Relaxed structures from a DFT study of H2 adsorbed on Ir(111) precovered with 2.5 Me-amd per nm²

They can include metastable forms and reference structures, such as a clean host or a free molecule. Learned potentials proposed many of the starting structures, and made any amorphous part.

A slab (C16H38Ir150N8), relaxed in rev-vdW-DF2 with the first 100 atoms held:
212
Lattice="13.643 0 0 -6.8215 11.8152 0 0 0 30" pbc="T T F"
Ir 1.364 0.788 6
Ir 4.093 0.788 6
Ir 6.821 0.788 6
Ir 9.55 0.788 6
Ir 12.279 0.788 6
Ir 0 3.151 6
Ir 2.729 3.151 6
Ir 5.457 3.151 6
Ir 8.186 3.151 6
Ir 10.914 3.151 6
Ir -1.364 5.514 6
Ir 1.364 5.514 6
Ir 4.093 5.514 6
Ir 6.822 5.514 6
Ir 9.55 5.514 6
Ir -2.729 7.877 6
Ir 0 7.877 6
Ir 2.729 7.877 6
Ir 5.457 7.877 6
Ir 8.186 7.877 6
Ir -4.093 10.24 6
Ir -1.364 10.24 6
Ir 1.364 10.24 6
Ir 4.093 10.24 6
Ir 6.822 10.24 6
Ir 0 0 8.228
Ir 2.729 0 8.228
Ir 5.457 0 8.228
Ir 8.186 0 8.228
Ir 10.914 0 8.228
Ir -1.364 2.363 8.228
Ir 1.364 2.363 8.228
Ir 4.093 2.363 8.228
Ir 6.822 2.363 8.228
Ir 9.55 2.363 8.228
Ir -2.729 4.726 8.228
Ir 0 4.726 8.228
Ir 2.729 4.726 8.228
Ir 5.457 4.726 8.228
Ir 8.186 4.726 8.228
Ir -4.093 7.089 8.228
Ir -1.364 7.089 8.228
Ir 1.364 7.089 8.228
Ir 4.093 7.089 8.228
Ir 6.821 7.089 8.228
Ir -5.457 9.452 8.228
Ir -2.729 9.452 8.228
Ir 0 9.452 8.228
Ir 2.729 9.452 8.228
Ir 5.457 9.452 8.228
Ir 0 1.575 10.456
Ir 2.729 1.575 10.456
Ir 5.457 1.575 10.456
Ir 8.186 1.575 10.456
Ir 10.914 1.575 10.456
Ir -1.364 3.938 10.456
Ir 1.364 3.938 10.456
Ir 4.093 3.938 10.456
Ir 6.822 3.938 10.456
Ir 9.55 3.938 10.456
Ir -2.729 6.301 10.456
Ir 0 6.301 10.456
Ir 2.729 6.301 10.456
Ir 5.457 6.301 10.456
Ir 8.186 6.301 10.456
Ir -4.093 8.665 10.456
Ir -1.364 8.665 10.456
Ir 1.364 8.665 10.456
Ir 4.093 8.665 10.456
Ir 6.821 8.665 10.456
Ir -5.457 11.027 10.456
Ir -2.729 11.027 10.456
Ir 0 11.027 10.456
Ir 2.729 11.027 10.456
Ir 5.457 11.027 10.456
Ir 1.364 0.788 12.684
Ir 4.093 0.788 12.684
Ir 6.821 0.788 12.684
Ir 9.55 0.788 12.684
Ir 12.279 0.788 12.684
Ir 0 3.151 12.684
Ir 2.729 3.151 12.684
Ir 5.457 3.151 12.684
Ir 8.186 3.151 12.684
Ir 10.914 3.151 12.684
Ir -1.364 5.514 12.684
Ir 1.364 5.514 12.684
Ir 4.093 5.514 12.684
Ir 6.822 5.514 12.684
Ir 9.55 5.514 12.684
Ir -2.729 7.877 12.684
Ir 0 7.877 12.684
Ir 2.729 7.877 12.684
Ir 5.457 7.877 12.684
Ir 8.186 7.877 12.684
Ir -4.093 10.24 12.684
Ir -1.364 10.24 12.684
Ir 1.364 10.24 12.684
Ir 4.093 10.24 12.684
Ir 6.822 10.24 12.684
Ir 5.459 -0.001 14.881
Ir 10.917 0.002 14.907
Ir 4.081 2.35 14.916
Ir 9.567 2.348 14.918
Ir 1.379 2.353 14.915
Ir 6.824 2.366 14.883
Ir 12.269 2.35 14.915
Ir -0.001 4.742 14.913
Ir 2.731 4.725 14.887
Ir 5.461 4.745 14.915
Ir 8.182 4.744 14.916
Ir 10.913 4.721 14.884
Ir -1.365 7.089 14.91
Ir 1.35 7.081 14.912
Ir 4.108 7.083 14.916
Ir 6.824 7.089 14.908
Ir 9.533 7.082 14.917
Ir -2.715 9.439 14.918
Ir -0.011 9.439 14.916
Ir -5.448 9.47 14.915
Ir 2.73 9.467 14.915
Ir 5.459 9.451 14.881
Ir -6.803 11.809 14.915
Ir -4.094 11.814 14.908
Ir 1.386 11.802 14.913
Ir -0.016 1.597 17.058
Ir 5.473 1.564 17.072
Ir 8.146 1.592 17.064
Ir -1.374 3.947 17.062
Ir 1.367 3.939 17.06
Ir 4.089 3.943 17.061
Ir 6.81 3.892 17.065
Ir 9.547 3.936 17.064
Ir -2.75 6.276 17.052
Ir 2.727 6.296 17.059
Ir -4.091 8.664 17.067
Ir 1.396 8.664 17.053
Ir 4.105 8.672 17.068
Ir 6.817 8.69 17.052
Ir -2.699 11.023 17.05
Ir -0.011 11.043 17.06
Ir 5.473 11.006 17.054
Ir 2.719 1.579 17.199
Ir 10.902 1.578 17.196
Ir 0.004 6.307 17.207
Ir 5.457 6.3 17.2
Ir 8.179 6.293 17.196
Ir -1.358 8.664 17.194
Ir -5.462 11.039 17.198
Ir 2.726 11.031 17.194
N 10.868 1.37 19.244
N 8.002 6.301 19.249
N 2.821 11.191 19.242
N 2.68 1.383 19.25
N 5.659 6.311 19.253
N -0.115 6.467 19.262
N -1.258 8.513 19.251
N -5.374 11.207 19.253
H 3.454 3.314 19.436
H 1.161 4.82 19.429
H 10.049 5.908 19.412
H 3.602 5.987 19.424
H 1.358 9.712 19.434
H 6.808 9.723 19.438
H -1.896 10.497 19.42
H 11.566 3.323 19.458
C 2.153 0.334 19.891
C 10.359 0.308 19.88
C 6.832 6.39 19.892
C -0.761 7.452 19.898
C 3.375 2.398 20.041
C 11.551 2.388 20.037
C 9.226 6.272 20.047
C -1.844 9.592 20.044
C 2.157 10.162 20.041
C 0.494 5.413 20.072
C 4.439 6.321 20.056
C 7.593 10.188 20.054
H -1.037 2.109 20.233
H 4.408 2.086 20.289
H 7.933 2.905 20.27
H 2.854 9.348 20.32
H -4.135 7.284 20.398
H 4.189 7.34 20.409
H -5.356 9.382 20.362
H -2.878 9.351 20.36
H -0.262 4.718 20.484
H 4.509 5.64 20.922
H 9.14 5.593 20.911
H 1.094 5.828 20.9
H -1.236 9.831 20.933
H 7.111 10.618 20.949
H 2.828 2.645 20.967
H 11.034 2.585 20.991
H 7.95 2.923 21.026
H 1.698 10.584 20.951
C 10.63 0.14 21.36
C 2.385 0.202 21.382
C 6.829 6.599 21.392
C -0.943 7.353 21.399
H 11.614 0.548 21.619
H 3.382 0.572 21.649
H 3.802 10.896 21.638
H -1.017 6.307 21.716
H 7.74 7.11 21.722
H 5.973 7.21 21.698
H -1.855 7.866 21.72
H -4.502 10.972 21.702
H 6.767 5.639 21.932
H -0.094 7.806 21.94
H 9.877 0.658 21.977
H 1.648 0.781 21.964

A slab (C16H38Ir150N8), relaxed in rev-vdW-DF2 with the first 100 atoms held:
212
Lattice="13.643 0 0 -6.8215 11.8152 0 0 0 30" pbc="T T F"
Ir 1.364 0.788 6
Ir 4.093 0.788 6
Ir 6.821 0.788 6
Ir 9.55 0.788 6
Ir 12.279 0.788 6
Ir 0 3.151 6
Ir 2.729 3.151 6
Ir 5.457 3.151 6
Ir 8.186 3.151 6
Ir 10.914 3.151 6
Ir -1.364 5.514 6
Ir 1.364 5.514 6
Ir 4.093 5.514 6
Ir 6.822 5.514 6
Ir 9.55 5.514 6
Ir -2.729 7.877 6
Ir 0 7.877 6
Ir 2.729 7.877 6
Ir 5.457 7.877 6
Ir 8.186 7.877 6
Ir -4.093 10.24 6
Ir -1.364 10.24 6
Ir 1.364 10.24 6
Ir 4.093 10.24 6
Ir 6.822 10.24 6
Ir 0 0 8.228
Ir 2.729 0 8.228
Ir 5.457 0 8.228
Ir 8.186 0 8.228
Ir 10.914 0 8.228
Ir -1.364 2.363 8.228
Ir 1.364 2.363 8.228
Ir 4.093 2.363 8.228
Ir 6.822 2.363 8.228
Ir 9.55 2.363 8.228
Ir -2.729 4.726 8.228
Ir 0 4.726 8.228
Ir 2.729 4.726 8.228
Ir 5.457 4.726 8.228
Ir 8.186 4.726 8.228
Ir -4.093 7.089 8.228
Ir -1.364 7.089 8.228
Ir 1.364 7.089 8.228
Ir 4.093 7.089 8.228
Ir 6.821 7.089 8.228
Ir -5.457 9.452 8.228
Ir -2.729 9.452 8.228
Ir 0 9.452 8.228
Ir 2.729 9.452 8.228
Ir 5.457 9.452 8.228
Ir 0 1.575 10.456
Ir 2.729 1.575 10.456
Ir 5.457 1.575 10.456
Ir 8.186 1.575 10.456
Ir 10.914 1.575 10.456
Ir -1.364 3.938 10.456
Ir 1.364 3.938 10.456
Ir 4.093 3.938 10.456
Ir 6.822 3.938 10.456
Ir 9.55 3.938 10.456
Ir -2.729 6.301 10.456
Ir 0 6.301 10.456
Ir 2.729 6.301 10.456
Ir 5.457 6.301 10.456
Ir 8.186 6.301 10.456
Ir -4.093 8.665 10.456
Ir -1.364 8.665 10.456
Ir 1.364 8.665 10.456
Ir 4.093 8.665 10.456
Ir 6.821 8.665 10.456
Ir -5.457 11.027 10.456
Ir -2.729 11.027 10.456
Ir 0 11.027 10.456
Ir 2.729 11.027 10.456
Ir 5.457 11.027 10.456
Ir 1.364 0.788 12.684
Ir 4.093 0.788 12.684
Ir 6.821 0.788 12.684
Ir 9.55 0.788 12.684
Ir 12.279 0.788 12.684
Ir 0 3.151 12.684
Ir 2.729 3.151 12.684
Ir 5.457 3.151 12.684
Ir 8.186 3.151 12.684
Ir 10.914 3.151 12.684
Ir -1.364 5.514 12.684
Ir 1.364 5.514 12.684
Ir 4.093 5.514 12.684
Ir 6.822 5.514 12.684
Ir 9.55 5.514 12.684
Ir -2.729 7.877 12.684
Ir 0 7.877 12.684
Ir 2.729 7.877 12.684
Ir 5.457 7.877 12.684
Ir 8.186 7.877 12.684
Ir -4.093 10.24 12.684
Ir -1.364 10.24 12.684
Ir 1.364 10.24 12.684
Ir 4.093 10.24 12.684
Ir 6.822 10.24 12.684
Ir 0.004 0.024 14.916
Ir 8.185 0.002 14.909
Ir -1.35 2.356 14.916
Ir 1.362 2.361 14.908
Ir 4.092 2.364 14.88
Ir 6.842 2.351 14.914
Ir 9.533 2.372 14.949
Ir 0.017 4.718 14.91
Ir 2.715 4.713 14.919
Ir 5.46 4.725 14.886
Ir 8.19 4.722 14.924
Ir 10.903 4.714 14.909
Ir -1.366 7.107 14.909
Ir 1.367 7.09 14.884
Ir 4.095 7.089 14.882
Ir 6.837 7.075 14.918
Ir 9.538 7.076 14.912
Ir -5.455 9.45 14.885
Ir -2.728 9.448 14.911
Ir -0.013 9.442 14.916
Ir 2.727 9.477 14.92
Ir 5.458 9.451 14.881
Ir -4.081 11.804 14.92
Ir -1.377 11.804 14.912
Ir 4.076 11.811 14.917
Ir 2.759 1.573 17.05
Ir 0 11.02 17.044
Ir 5.437 1.588 17.059
Ir 10.935 1.579 17.051
Ir 4.108 3.933 17.076
Ir 6.77 3.935 17.063
Ir -1.368 3.967 17.051
Ir -2.702 6.321 17.052
Ir 0.012 6.307 17.056
Ir 2.741 6.321 17.067
Ir 5.435 6.293 17.071
Ir 1.375 8.648 17.068
Ir 4.104 8.645 17.066
Ir -4.129 8.658 17.06
Ir 6.81 8.68 17.065
Ir -5.467 11.006 17.07
Ir 5.47 11.005 17.06
Ir -0.003 1.579 17.194
Ir 8.179 1.563 17.192
Ir 1.358 3.94 17.2
Ir 9.569 3.97 17.191
Ir 8.187 6.298 17.194
Ir -1.355 8.67 17.202
Ir -2.728 11.025 17.195
Ir 2.737 11.027 17.192
N 8.098 1.295 19.236
N 0.084 1.74 19.247
N 9.632 4.207 19.241
N -2.649 10.851 19.25
N 2.597 11.178 19.249
N 1.296 3.745 19.251
N 8.325 6.148 19.251
N -1.476 8.825 19.253
H 12.25 0.277 19.432
H 10.558 2.346 19.444
H 2.046 5.688 19.449
H 3.479 0.996 19.455
H 7.213 3.173 19.468
H -0.06 7.304 19.455
H 6.803 7.558 19.491
H 4.121 9.772 19.507
C 8.603 0.226 19.865
C 0.78 2.688 19.888
C 9.112 5.266 19.876
C -2.169 9.777 19.888
C 3.497 0.063 20.038
C 13.053 0.716 20.043
C 7.257 2.212 19.999
C 10.484 3.295 19.997
C 7.684 7.198 20.041
C -0.865 7.761 20.048
C 3.235 10.134 20.049
H 6.216 1.84 20.077
H -2.129 3.692 20.102
C 1.959 4.773 20.054
H 8.357 8.066 20.183
H 2.566 9.264 20.191
H -4.375 11.599 20.246
H 2.983 4.472 20.335
H -1.591 6.959 20.283
H -6.728 11.705 20.318
H 5.519 4.823 20.404
H 4.019 0.266 20.989
H 12.597 1.135 20.956
H 7.657 2.397 21.01
H 10.071 3.075 20.997
H 1.383 5.018 20.962
H 7.342 6.825 21.019
H -0.422 8.146 20.982
H 3.563 10.514 21.031
H 5.548 4.757 21.155
C 9.46 5.484 21.334
C 1.381 11.782 21.303
C 1.013 2.551 21.379
C -2.446 9.623 21.37
H 7.169 0.292 21.472
H 10.492 5.172 21.532
H 1.44 10.713 21.535
H 9.371 6.541 21.606
H -3.429 10.039 21.621
H 0.973 1.502 21.69
H 1.999 2.946 21.651
H -2.445 8.568 21.661
H 8.845 0.505 22.02
H 0.26 3.106 21.965
H 8.8 4.906 22.004
H -1.695 10.143 21.988

A slab (C16H38Ir150N8), relaxed in rev-vdW-DF2 with the first 100 atoms held:
212
Lattice="13.643 0 0 -6.8215 11.8152 0 0 0 30" pbc="T T F"
Ir 1.364 0.788 6
Ir 4.093 0.788 6
Ir 6.821 0.788 6
Ir 9.55 0.788 6
Ir 12.279 0.788 6
Ir 0 3.151 6
Ir 2.729 3.151 6
Ir 5.457 3.151 6
Ir 8.186 3.151 6
Ir 10.914 3.151 6
Ir -1.364 5.514 6
Ir 1.364 5.514 6
Ir 4.093 5.514 6
Ir 6.822 5.514 6
Ir 9.55 5.514 6
Ir -2.729 7.877 6
Ir 0 7.877 6
Ir 2.729 7.877 6
Ir 5.457 7.877 6
Ir 8.186 7.877 6
Ir -4.093 10.24 6
Ir -1.364 10.24 6
Ir 1.364 10.24 6
Ir 4.093 10.24 6
Ir 6.822 10.24 6
Ir 0 0 8.228
Ir 2.729 0 8.228
Ir 5.457 0 8.228
Ir 8.186 0 8.228
Ir 10.914 0 8.228
Ir -1.364 2.363 8.228
Ir 1.364 2.363 8.228
Ir 4.093 2.363 8.228
Ir 6.822 2.363 8.228
Ir 9.55 2.363 8.228
Ir -2.729 4.726 8.228
Ir 0 4.726 8.228
Ir 2.729 4.726 8.228
Ir 5.457 4.726 8.228
Ir 8.186 4.726 8.228
Ir -4.093 7.089 8.228
Ir -1.364 7.089 8.228
Ir 1.364 7.089 8.228
Ir 4.093 7.089 8.228
Ir 6.821 7.089 8.228
Ir -5.457 9.452 8.228
Ir -2.729 9.452 8.228
Ir 0 9.452 8.228
Ir 2.729 9.452 8.228
Ir 5.457 9.452 8.228
Ir 0 1.575 10.456
Ir 2.729 1.575 10.456
Ir 5.457 1.575 10.456
Ir 8.186 1.575 10.456
Ir 10.914 1.575 10.456
Ir -1.364 3.938 10.456
Ir 1.364 3.938 10.456
Ir 4.093 3.938 10.456
Ir 6.822 3.938 10.456
Ir 9.55 3.938 10.456
Ir -2.729 6.301 10.456
Ir 0 6.301 10.456
Ir 2.729 6.301 10.456
Ir 5.457 6.301 10.456
Ir 8.186 6.301 10.456
Ir -4.093 8.665 10.456
Ir -1.364 8.665 10.456
Ir 1.364 8.665 10.456
Ir 4.093 8.665 10.456
Ir 6.821 8.665 10.456
Ir -5.457 11.027 10.456
Ir -2.729 11.027 10.456
Ir 0 11.027 10.456
Ir 2.729 11.027 10.456
Ir 5.457 11.027 10.456
Ir 1.364 0.788 12.684
Ir 4.093 0.788 12.684
Ir 6.821 0.788 12.684
Ir 9.55 0.788 12.684
Ir 12.279 0.788 12.684
Ir 0 3.151 12.684
Ir 2.729 3.151 12.684
Ir 5.457 3.151 12.684
Ir 8.186 3.151 12.684
Ir 10.914 3.151 12.684
Ir -1.364 5.514 12.684
Ir 1.364 5.514 12.684
Ir 4.093 5.514 12.684
Ir 6.822 5.514 12.684
Ir 9.55 5.514 12.684
Ir -2.729 7.877 12.684
Ir 0 7.877 12.684
Ir 2.729 7.877 12.684
Ir 5.457 7.877 12.684
Ir 8.186 7.877 12.684
Ir -4.093 10.24 12.684
Ir -1.364 10.24 12.684
Ir 1.364 10.24 12.684
Ir 4.093 10.24 12.684
Ir 6.822 10.24 12.684
Ir 0.002 0 14.88
Ir 8.186 0.001 14.909
Ir 9.537 2.348 14.915
Ir -1.366 2.367 14.883
Ir 1.38 2.352 14.917
Ir 4.083 2.352 14.913
Ir 6.832 2.351 14.915
Ir -2.72 4.743 14.914
Ir 0 4.747 14.918
Ir 2.731 4.724 14.886
Ir 5.462 4.741 14.913
Ir 8.192 4.723 14.885
Ir -4.075 7.084 14.918
Ir -1.365 7.089 14.909
Ir 1.351 7.084 14.915
Ir 4.109 7.081 14.913
Ir 6.824 7.09 14.908
Ir 5.474 9.441 14.918
Ir 8.175 9.436 14.917
Ir -2.732 9.47 14.916
Ir 0.004 9.451 14.88
Ir 2.729 9.467 14.915
Ir -4.09 11.814 14.908
Ir -1.38 11.809 14.915
Ir 4.073 11.802 14.914
Ir 4.062 8.662 17.049
Ir -0.013 1.566 17.07
Ir 5.476 1.601 17.06
Ir 10.957 1.592 17.067
Ir -1.355 3.894 17.066
Ir 1.369 3.945 17.058
Ir 4.089 3.937 17.063
Ir 6.832 3.947 17.06
Ir 9.552 3.937 17.065
Ir 2.728 6.296 17.059
Ir 8.203 6.278 17.052
Ir -4.093 8.662 17.067
Ir -1.358 8.692 17.052
Ir 1.353 8.674 17.071
Ir -5.486 11.021 17.051
Ir -0.019 11.005 17.055
Ir 5.467 11.046 17.059
Ir 2.732 1.577 17.199
Ir 8.191 1.579 17.192
Ir -2.727 6.295 17.193
Ir -0.005 6.296 17.202
Ir 5.449 6.307 17.207
Ir 6.81 8.664 17.198
Ir -2.729 11.039 17.198
Ir 2.732 11.036 17.193
N 8.251 1.382 19.243
N -2.546 6.282 19.248
N 2.635 11.191 19.241
N 2.787 1.389 19.251
N -0.204 6.331 19.253
N 5.566 6.468 19.262
N 6.724 8.506 19.254
N -2.817 11.203 19.254
H 2.027 3.326 19.435
H 4.268 4.838 19.43
H 9.06 5.843 19.411
H 1.86 6.056 19.425
H -1.375 9.701 19.436
H 4.07 9.684 19.427
H 7.381 10.484 19.424
H 7.567 3.342 19.45
C 3.307 0.336 19.892
C 8.754 0.319 19.879
C -1.378 6.391 19.892
C 6.22 7.447 19.899
C 2.102 2.41 20.041
C 7.585 2.411 20.037
C 9.873 6.227 20.045
C 7.318 9.58 20.049
C 3.286 10.154 20.039
C 4.946 5.42 20.072
C 1.016 6.37 20.057
C -2.153 10.175 20.053
H 6.531 2.141 20.249
H 1.068 2.107 20.293
H 11.144 2.883 20.269
H 2.577 9.356 20.331
H -4.075 7.233 20.394
H 1.241 7.394 20.411
H -5.295 9.329 20.369
H -2.858 9.378 20.362
H 5.694 4.713 20.478
H 9.975 5.551 20.911
H 0.961 5.686 20.922
H 4.356 5.84 20.905
H 6.709 9.825 20.935
H -1.665 10.599 20.948
H 3.764 10.573 20.941
H 8.116 2.612 20.981
H 2.653 2.656 20.965
H 11.122 2.908 21.025
C 3.077 0.207 21.384
C 8.495 0.162 21.363
C -1.38 6.603 21.392
C 6.401 7.345 21.4
H 7.517 0.581 21.629
H 1.673 10.92 21.649
H 2.085 0.589 21.653
H 6.472 6.298 21.714
H -2.301 7.095 21.721
H -0.536 7.234 21.695
H 7.316 7.854 21.721
H -3.69 10.977 21.704
H -1.296 5.646 21.933
H 5.555 7.8 21.942
H 9.258 0.678 21.969
H 3.822 0.778 21.964

A slab (C16H38Ir150N8), relaxed in rev-vdW-DF2 with the first 100 atoms held:
212
Lattice="13.643 0 0 -6.8215 11.8152 0 0 0 30" pbc="T T F"
Ir 1.364 0.788 6
Ir 4.093 0.788 6
Ir 6.821 0.788 6
Ir 9.55 0.788 6
Ir 12.279 0.788 6
Ir 0 3.151 6
Ir 2.729 3.151 6
Ir 5.457 3.151 6
Ir 8.186 3.151 6
Ir 10.914 3.151 6
Ir -1.364 5.514 6
Ir 1.364 5.514 6
Ir 4.093 5.514 6
Ir 6.822 5.514 6
Ir 9.55 5.514 6
Ir -2.729 7.877 6
Ir 0 7.877 6
Ir 2.729 7.877 6
Ir 5.457 7.877 6
Ir 8.186 7.877 6
Ir -4.093 10.24 6
Ir -1.364 10.24 6
Ir 1.364 10.24 6
Ir 4.093 10.24 6
Ir 6.822 10.24 6
Ir 0 0 8.228
Ir 2.729 0 8.228
Ir 5.457 0 8.228
Ir 8.186 0 8.228
Ir 10.914 0 8.228
Ir -1.364 2.363 8.228
Ir 1.364 2.363 8.228
Ir 4.093 2.363 8.228
Ir 6.822 2.363 8.228
Ir 9.55 2.363 8.228
Ir -2.729 4.726 8.228
Ir 0 4.726 8.228
Ir 2.729 4.726 8.228
Ir 5.457 4.726 8.228
Ir 8.186 4.726 8.228
Ir -4.093 7.089 8.228
Ir -1.364 7.089 8.228
Ir 1.364 7.089 8.228
Ir 4.093 7.089 8.228
Ir 6.821 7.089 8.228
Ir -5.457 9.452 8.228
Ir -2.729 9.452 8.228
Ir 0 9.452 8.228
Ir 2.729 9.452 8.228
Ir 5.457 9.452 8.228
Ir 0 1.575 10.456
Ir 2.729 1.575 10.456
Ir 5.457 1.575 10.456
Ir 8.186 1.575 10.456
Ir 10.914 1.575 10.456
Ir -1.364 3.938 10.456
Ir 1.364 3.938 10.456
Ir 4.093 3.938 10.456
Ir 6.822 3.938 10.456
Ir 9.55 3.938 10.456
Ir -2.729 6.301 10.456
Ir 0 6.301 10.456
Ir 2.729 6.301 10.456
Ir 5.457 6.301 10.456
Ir 8.186 6.301 10.456
Ir -4.093 8.665 10.456
Ir -1.364 8.665 10.456
Ir 1.364 8.665 10.456
Ir 4.093 8.665 10.456
Ir 6.821 8.665 10.456
Ir -5.457 11.027 10.456
Ir -2.729 11.027 10.456
Ir 0 11.027 10.456
Ir 2.729 11.027 10.456
Ir 5.457 11.027 10.456
Ir 1.364 0.788 12.684
Ir 4.093 0.788 12.684
Ir 6.821 0.788 12.684
Ir 9.55 0.788 12.684
Ir 12.279 0.788 12.684
Ir 0 3.151 12.684
Ir 2.729 3.151 12.684
Ir 5.457 3.151 12.684
Ir 8.186 3.151 12.684
Ir 10.914 3.151 12.684
Ir -1.364 5.514 12.684
Ir 1.364 5.514 12.684
Ir 4.093 5.514 12.684
Ir 6.822 5.514 12.684
Ir 9.55 5.514 12.684
Ir -2.729 7.877 12.684
Ir 0 7.877 12.684
Ir 2.729 7.877 12.684
Ir 5.457 7.877 12.684
Ir 8.186 7.877 12.684
Ir -4.093 10.24 12.684
Ir -1.364 10.24 12.684
Ir 1.364 10.24 12.684
Ir 4.093 10.24 12.684
Ir 6.822 10.24 12.684
Ir 8.189 0.017 14.914
Ir 10.916 0.017 14.918
Ir 1.363 2.383 14.911
Ir 4.095 2.368 14.883
Ir 6.839 2.353 14.919
Ir 9.553 2.359 14.909
Ir 12.263 2.356 14.914
Ir -2.724 4.741 14.914
Ir -0.001 4.728 14.92
Ir 2.714 4.715 14.917
Ir 5.451 4.745 14.917
Ir 8.186 4.724 14.878
Ir -4.09 7.089 14.91
Ir 1.349 7.079 14.913
Ir 4.092 7.088 14.907
Ir 6.805 7.082 14.916
Ir -5.441 9.437 14.921
Ir -2.743 9.438 14.918
Ir 0.001 9.447 14.881
Ir 2.747 9.44 14.912
Ir 5.442 9.441 14.911
Ir -4.091 11.814 14.886
Ir -1.356 11.812 14.885
Ir 6.823 11.81 14.876
Ir -1.37 7.07 14.954
Ir 2.731 6.302 17.045
Ir 2.714 11.002 17.049
Ir 0.004 1.561 17.056
Ir 2.741 1.562 17.067
Ir 5.436 1.575 17.065
Ir -1.386 3.912 17.056
Ir 4.096 3.916 17.071
Ir 6.819 3.936 17.062
Ir 9.528 3.963 17.051
Ir 8.157 6.274 17.051
Ir -1.337 8.709 17.062
Ir 1.363 8.684 17.064
Ir 6.84 8.69 17.06
Ir -0.009 11.016 17.073
Ir 5.486 11.031 17.061
Ir -5.46 11.051 17.063
Ir -2.719 11.051 17.074
Ir 8.186 1.567 17.199
Ir 10.909 1.564 17.199
Ir 1.363 3.95 17.196
Ir -2.753 6.308 17.189
Ir 0.023 6.309 17.191
Ir 5.459 6.31 17.202
Ir -4.086 8.677 17.187
Ir 4.107 8.67 17.194
N 0.245 6.234 19.243
N -3.032 6.364 19.23
N -4.021 8.482 19.241
N 4.221 8.527 19.248
N 8.388 1.548 19.253
N 10.732 1.571 19.254
N 1.249 4.12 19.253
N 5.336 6.466 19.255
H 6.338 1.164 19.415
H 12.785 1.211 19.415
H 6.651 4.854 19.442
H -0.895 7.979 19.446
H 3.646 10.531 19.398
H 1.728 2.098 19.467
H -1.892 4.631 19.453
H -4.419 10.516 19.489
C 9.558 1.624 19.897
C 0.873 5.239 19.882
C -3.691 7.346 19.86
C 4.708 7.46 19.894
C 1.803 3.027 20.05
H 10.083 4.471 20.045
C -2.696 5.163 19.985
C -0.137 7.417 20.012
C -4.567 9.577 20.041
C 3.707 9.642 20.043
C 7.167 1.489 20.058
C 11.955 1.542 20.055
C 5.9 5.38 20.052
H 0.722 8.099 20.163
H 7.986 9.46 20.198
H 2.876 3.184 20.27
H 5.129 4.636 20.332
H -1.425 2.545 20.444
H 2.687 9.444 20.423
H 4.043 0.646 20.474
H 6.897 2.48 20.468
H 7.255 0.763 20.883
H 11.88 0.835 20.898
H 4.375 9.884 20.889
H 1.25 2.884 20.994
H -2.341 5.397 21.004
H 6.401 5.75 20.962
H -0.57 7.151 20.991
H -4.055 9.669 21.012
H 4.031 0.685 21.227
C -4.104 7.139 21.303
C 9.553 1.782 21.403
C 1.193 5.401 21.354
C 4.535 7.368 21.396
H 9.248 6.093 21.466
H 2.061 4.797 21.636
H 1.422 6.447 21.585
H 8.68 7.768 21.557
H 8.673 2.345 21.734
H 10.444 2.317 21.748
H 4.391 6.327 21.707
H 3.664 7.943 21.729
H 9.531 0.803 21.911
H 5.418 7.758 21.93
H 0.347 5.096 21.993
H -3.289 7.375 22.008
